Calculated properties

An O atom (bonded to 2 In, 1 Ga and 1 Zn; 3.90 Å from the defect) at interstitial H (charge -1; as a hydroxyl; nearest metals Ga at 2.3 Å, Zn at 2.6 Å, Ga at 2.7 Å, Ga at 3.0 Å and In at 3.6 Å) in low-density a-InGaZnO$_4$ (ρ = 5.24 g/cm³) was studied in DFT (r2SCAN) (remark: not checked against measurements; a learned potential made the glass; metals trap two of the electrons, and in HSE06 such forms are almost never as stable as charge +1; without the cell's charged background, about 0.2 eV higher per unit of positive charge; with the core hole its sign may differ), where its O 1s BE shift (initial state only) vs. mean O BE of the defect-free film equals -0.18 eV and its initial-state oxygen 1s core-electron binding energy minus that of the same atom without the defect equals 0.07 eV.